Simulation summary

Within HISS, an O vacancy with added 2 F near the interface of HfO2/SiO2 on Si(001) (model 2) (interface 1 (SiO₂ on the upper Si(001) face), 0.0 Å into the Si) (remark: one site in one model; one charge is only metastable; the same calculation in HSE06 missed its lab check) is found to have a Fermi energy relative to the Si VBM at which charge states +2 and 0 are equally stable of -0.03 eV and a Fermi energy relative to the Si VBM at which charge states +1 and 0 are equally stable of -0.68 eV.

Within rev-vdW-DF2//r2SCAN+rVV10, the reaction SiH2Cl2(g) + H* → SiH2Cl* + HCl(g) (exchange with a surface group; the molecule's Cl atom bonds to the surface group's H atom, and the rest of the molecule stays on the surface) at a surface In atom on InN (0001) face covered with adsorbed hydrogen (three out of four top-layer atoms carry H, 1.30 nm² simulation cell) (remark: not checked against measurements; other bonds change too) is found to have an activation barrier from an intermediate of 1.27 eV, a transition-state energy relative to the separated reactants of 0.19 eV, a reverse reaction barrier measured from an intermediate of 0.89 eV and an overall energy barrier including desorption (largest rise from any state to a later one) of 1.55 eV.

Within r2SCAN with semicore states, an O atom (bonded to 2 Ga and 1 Zn at 1.83 to 1.99 Å) (the lower in coupling of 2 such) in amorphous In-Ga-Zn oxide (In:Ga:Zn = 1:4:1) (defect-free, quenched sample 7) (remark: such values missed their lab check; a learned potential made the glass) is found to have a ¹⁷O C_Q of 5.23 MHz.

A hydrogen–boron defect pair (Hᵢ–B_Si) in hafnon (hafnium silicate) (charge -1, spin 1/2, about C1 symmetry, nucleus: O with 1 Si at 1.65 Å and 2 Hf at 2.10 to 2.12 Å, 2.61 Å from the atom with the most spin) was studied in DD-PBE0 on HSE06 geometries (remark: this charge is never the stable one), where its isotropic ¹⁷O HFCC equals -66.0 MHz, its uniaxial hyperfine constant b of the oxygen-17 nucleus (A∥ = a + 2b) equals -8.21 MHz, its ¹⁷O quadrupolar coupling constant CQ equals -2.42 MHz and its atomic spin population (Voronoi partitioning) equals 0.061 electrons.

Within HISS, F on O's site in amorphous In-Zn oxide (In:Zn = 5:1) (at an O site originally bonded to In at 2.08 Å, In at 2.13 Å, In at 2.17 Å, In at 2.27 Å) (remark: a learned potential made the glass; not checked against measurements; one site in one model; includes a lasting rearrangement of the glass) is found to have a Fermi level, counted upwards from the conduction band minimum, at which the ion takes two electrons and parts into a neutral O vacancy and a distant ion (charge +1) of 0.78 eV.

The band of the scissor of SH2 bonded to Zn (the lower in wavenumber of 2 such; one mode per cell) at the reacting site after the step S-H* + SiMe3(NMe2) → S-SiMe3* + HNMe2 on sphalerite-type ZnS(110) with a 2:1 mix of molecular and dissociated (SH + H) H₂S, totaling one molecule per surface Zn (cell area 1.2 nm²) was studied in r2SCAN+rVV10 (remark: not checked against measurements; the product may have lower forms), where its IR intensity per cell with the field normal to the surface equals 0.2 km/mol.

SiHCl₂ adsorbed on a silicon-terminated NbSi₂(10-12) slab precovered with 11.7 fluorine atoms per nm² (surface cell area 1.53 nm²) was studied in rev-vdW-DF2 (remark: the surface itself rearranges; the layer has a lower arrangement that the search missed; may include a further rebuilding of the surface), where its net charge of the adsorbed species by Bader analysis equals -0.11 e, its adsorption-induced work function change equals 0.07 eV and its harmonic ν_max of the adsorbate equals 2178 1/cm.

Within r2SCAN with semicore states, a Zn atom (bonded to 4 O at 1.94 to 2.05 Å) (the lower in coupling of 2 such) in amorphous Ga-Zn oxide (Ga:Zn = 1:5) (defect-free, quenched sample 6) (remark: such values missed their lab check; a learned potential made the glass) is found to have a QCC C_Q for Zn-67 of -19.8 MHz.

Within r2SCAN with a full core hole, an O atom (of a hydroxyl; neighbours In at 2.13 Å (which has 5 O), In at 2.19 Å (6 O); H at 0.987 Å; 0.99 Å from the defect) at interstitial H (charge +1; as a hydroxyl; nearest metals In at 2.6 Å, In at 2.6 Å, In at 2.9 Å, Ga at 3.1 Å and In at 3.1 Å) in low-density a-InGaZnO₄ (ρ = 5.24 g/cm³) (broadened by 1 eV, energy scale aligned to the experimental peak of ZnO) (remark: such values missed their lab check; a learned potential made the glass) is found to have a photon energy at which the O K-edge absorption cross section first reaches 0.25 Mb of 532.77 eV, a center of gravity of the O K-edge absorption from 528 to 548 eV of 539.19 eV, a 1st peak energy in O K-XANES (of 2 peaks) of 535.8 eV and an O K-edge XAS peak position (peak 2 of 2) of 538.7 eV.

Within RPBE on rescaled r2SCAN geometries, the bound O–vacancy pair, with the vacancy on the Ru site, in RuTi (space group Pm-3m) (O coordination: 1 Ru + 4 Ti, incl. E_f(V_Ru) vs. elemental Ru, O source: H₂O, H₂ released) (remark: not checked against measurements) is found to have an energy of solution ΔE_sol (ZPE not included) of 1.47 eV and a dissolution energy with r2SCAN zero-point correction of 1.26 eV.

A primary Al recoil in aluminum arsenide (space group F-43m) (one 10.9 eV recoil event along [0.27 -0.77 1] in a 144-atom cell at 0 K, 4-fold coordinated by As, launched 48° from the vector to a bonded neighbour, initial line of flight passing 1.0 Å from the Al atom 3.9 Å ahead) was studied in r2SCAN molecular dynamics, where its displacement of the primary knock-on atom from its lattice site at 3.84 fs equals 0.34 angstrom, its displacement of the primary knock-on atom from its lattice site at 5.14 fs equals 0.45 angstrom, its displacement of the primary knock-on atom from its lattice site at 7.82 fs equals 0.67 angstrom, its displacement of the primary knock-on atom from its lattice site at 10.64 fs equals 0.89 angstrom, its displacement of the primary knock-on atom from its lattice site at 16.74 fs equals 1.33 angstrom and its displacement of the primary knock-on atom from its lattice site at 24.86 fs equals 1.86 angstrom.

Within r2SCAN ΔSCF on r2SCAN+rVV10 geometries, a surface Ga atom (bonded to 3 O, and to C of the adsorbate; 0.1 Å above the adsorbate-free surface's top heavy atom) beside reacted ZnEt2 (split into C2H5Zn (on Ga and O) and C2H5 (on Ga)) on pristine (010) facet of β-phase Ga₂O₃ (adsorption density 0.73 nm⁻²) (remark: its lab check passed, but had no case like this; the surface is metastable, as it has a lower form; its calibration, in a metal, may not carry over; other products may be lower) is found to have a Ga 2p3/2 core-level binding energy (CLBE, from the surface's pre-adsorption vacuum level, aligned to one measured peak) of 1122.66 eV.

Within HSE06-D3(BJ)//r2SCAN+rVV10 with a CCSD(T) cluster correction, the reaction O-AlMe2* + H2O2 → O-AlMe(OMe)* + H2O (oxidant's insertion; following O-H* + AlMe3 → O-AlMe2* + CH4; the grafted Al is bonded to one O and one OH of the surface) on hydroxylated α-cristobalite SiO₂(101) (single silanols, 4.9 OH/nm²) (1.63 nm² supercell) (remark: not checked against measurements) is found to have a pre-reaction adsorption energy (negative = energetically favorable) of -0.78 eV, a reaction energy after byproduct desorption, relative to the separated reactants of -4.38 eV, an energy of the adsorbed products relative to the separated reactants, prior to desorption of -4.95 eV and a gaseous product desorption energy of 0.57 eV.

Within transition-state theory on rev-vdW-DF2//r2SCAN+rVV10, the reaction O-H* + MgCp2 → O-Mg(C5H5)* + CpH (first ligand exchange) on hydroxylated wurtzite ZnO(10-10), with 3.0 terminal OH, 3.0 bridging OH and 3.0 H2O per nm² (1.34 nm² cell) (remark: r2SCAN+rVV10 missed its lab check on barriers; a higher saddle may lie on the way; other bonds change too) is found to have a log₁₀ of the first-order rate constant for reaction from the adsorbed state, in s⁻¹, at 100 °C of 9.0, a log₁₀ of the first-order rate constant for reaction from the adsorbed state, in s⁻¹, at 200 °C of 9.8, a log₁₀ of the first-order rate constant for reaction from the adsorbed state, in s⁻¹, at 300 °C of 10.4 and a log₁₀ of the first-order rate constant for reaction from the adsorbed state, in s⁻¹, at 400 °C of 10.8.

Within ωB97M-V//r2SCAN+rVV10, the ligand transfer F* + BCl3 → Cl* + BFCl2, which hands Cl to a top Sn atom (originally bonded to 6 F; already with 1 Cl in place of as many F) on (001)-oriented SnF₄ surface (1.65 nm² surface cell) (remark: r2SCAN+rVV10 missed its lab check on barriers; the product has a lower form) is found to have an overall barrier including desorption (largest rise from any state to a later one) of 1.33 eV.

Ti on Hf's site in HfO2 (space group Pca21) (charge -1, spin 1/2, about C1 symmetry, nucleus: O with 2 Hf at 2.02 to 2.10 Å and 1 Ti at 2.10 Å, 2.1 Å from the atom with the most spin) was studied in HSE06 hybrid DFT (remark: the electron may be partly the host's own), where its isotropic ¹⁷O HFCC equals 3.05 MHz, its uniaxial hyperfine constant b of the oxygen-17 nucleus (A∥ = a + 2b) equals -1.41 MHz, its ¹⁷O quadrupolar coupling constant CQ equals 1.54 MHz, its ηQ equals 0.55, its atomic spin population (Voronoi partitioning) equals 0.008 electrons and its p-projected spin magnetization within the atom's PAW sphere equals -0.003 electrons.